DFT results

* tetragonal B2CS (space group I-42d): AFQMC energy of cohesion 5.901 eV per atom
* orthorhombic LiAgS (space group Cmme): AFQMC energy of cohesion 3.341 eV per atom
* tetragonal GeSiS4 (space group I-4): AFQMC energy of cohesion 4.065 eV per atom
* PbCl2 (space group P21/m): AFQMC energy of cohesion 3.376 eV per atom; vs experimental value: PbCl2 (Pnma): cohesive energy 191.2 kcal/mol (experimental atomization energy per formula unit)
* RbAlS2 (space group Ama2): AFQMC energy of cohesion 4.104 eV per atom
* cubic Cs2SiH6 (space group Fm-3m): AFQMC energy of cohesion 2.543 eV per atom
* monoclinic SbTeBr (space group P2_1/m): AFQMC energy of cohesion 2.566 eV per atom
* CaO2 (space group C2/c): AFQMC energy of cohesion 4.600 eV per atom
* tetragonal Na2LiPO4 (space group I-42m): AFQMC energy of cohesion 4.679 eV per atom
* monoclinic MgCdB4C4 (space group P2/m): AFQMC energy of cohesion 5.651 eV per atom
* monoclinic LiHF (space group C2/m): AFQMC energy of cohesion 3.712 eV per atom
* orthorhombic AuI (space group Cmme): AFQMC energy of cohesion 2.511 eV per atom; vs experimental value: AuI (P42/ncm): cohesive energy 501 kJ/mol (heats of formation)